Simulation summary

| Crystal | Case | Functional | Remark | Quadrupole coupling C_Q of ⁶⁷Zn [MHz] | Field-gradient asymmetry η |
|---|---|---|---|---|---|
| In-Ga-Zn oxide (amorphous, 1:3:6 metal atomic ratio) | Zn atom (neighbours O at 1.89, 1.95 and 2.02 Å; H at 1.71 Å; nearest metal Zn at 2.86 Å; 1.71 Å from the defect) at interstitial H (charge -1; as H on metal; nearest metals Zn at 1.7 Å, Zn at 1.8 Å, Zn at 1.9 Å, Zn at 2.4 Å and Ga at 3.1 Å) | HSE06 on r2SCAN geometries | such values missed their lab check; a learned potential made the glass; usually not the lowest form at this charge; includes a lasting rearrangement of the glass; the sign means little, as η is near 1 | -27.9 | 0.96 |